DFT results

Y$_{6}$Ir$_{2}$Te$_{3}$Se (C2/m, No. 12)
functional: r2SCAN+rVV10
enthalpy of formation: -1.44 eV atom⁻¹

V$_{2}$Ni$_{3}$Ru (Cmmm, No. 65)
functional: r2SCAN meta-GGA
enthalpy of formation: -0.18 eV atom⁻¹

LaNiRuGa$_{2}$ (I$\bar{4}$m2, No. 119)
functional: r2SCAN meta-GGA
enthalpy of formation: -0.55 eV atom⁻¹

ErCd$_{3}$ (Cmcm, No. 63)
functional: r2SCAN meta-GGA
enthalpy of formation: -0.31 eV atom⁻¹

CaAgPdF$_{6}$ (C2/c, No. 15)
functional: r2SCAN meta-GGA
enthalpy of formation: -2.29 eV atom⁻¹

CaLaFeMoO$_{6}$ (Pc, No. 7)
functional: r2SCAN+U
enthalpy of formation: -2.73 eV atom⁻¹

SrPd$_{3}$In$_{3}$ (P6$_{3}$/m, No. 176)
functional: r2SCAN meta-GGA
enthalpy of formation: -0.56 eV atom⁻¹

TaIrPd (Cmcm, No. 63)
functional: r2SCAN meta-GGA
enthalpy of formation: -0.58 eV atom⁻¹